Computed values

B3LYP run on MgS [P63mc], -2% biaxial strain in the (0001) plane finished: calculated direct gap Eg,dir = 5.072 eV